Simulation summary

DFT (r2SCAN) gives the (101) surface of Al2CTe in I-42d (another cut) (remark: may be polar) a surface energy σ of 1.18 J/m2. DFT (r2SCAN) predicts that a (1 1 1)-oriented surface of cubic Hf2TcOs in Fm-3m has a surface energy σ of 2.95 J/m2. DFT (r2SCAN) predicts that a (1 0 0)-oriented surface of tetragonal Ra2AuScO4 in P4/mmm has a surface energy σ of 0.90 J/m2. In experiments on GaP (F-43m), the surface energy is 2.6 J/m² (single crystal, (100) face, indentation bend fracture). DFT (r2SCAN) predicts that the (311) surface of zinc-blende GaP in F-43m (remark: may be polar) has a surface energy σ of 1.14 J/m2. DFT (r2SCAN) gives a (1 0 0)-oriented surface of tetragonal Sr4Sn3O10 in I4/mmm a surface energy σ of 1.15 J/m2. r²SCAN+U gives the (010) surface of MgNiGeO4 in Pnma a surface energy σ of 1.51 J/m2. DFT (r2SCAN) gives a (1 0 3)-oriented surface of tetragonal Th5Si4 in P41212 a surface energy σ of 1.31 J/m2. DFT (r2SCAN) predicts that a (1 1 4)-oriented surface of tetragonal Hg2GeTe4 in I-4 has a surface energy σ of 0.29 J/m2.